compound; space group; system; theory; remark; d(Fe–Al) of the most stretched bond at tensile strain ε = 7.5% [angstrom]; d(Fe–Al) of the most stretched bond at tensile strain ε = 10% [angstrom]; d(Fe–Al) of the most stretched bond at tensile strain ε = 12.5% [angstrom]; d(Fe–Al) of the most stretched bond at tensile strain ε = 15% [angstrom]; d(Fe–Al) of the most stretched bond at tensile strain ε = 17.5% [angstrom]; d(Fe–Al) of the most stretched bond at tensile strain ε = 20% [angstrom]
FeAl; Pm-3m; in tension along [110], other stresses relaxed; r2SCAN; "a lower, probably false magnetic state was set aside; run without spin, though a magnetic state lies lower at the highest stress; past the first instability in r2SCAN"; 2.560; 2.598; 2.638; 2.678; 2.720; 2.761